DFT results

When MnYSrSe₄ in P2₁/m, no. 11 is calculated with r2SCAN+rVV10, the stiffness matrix element C46 is -6.7 GPa.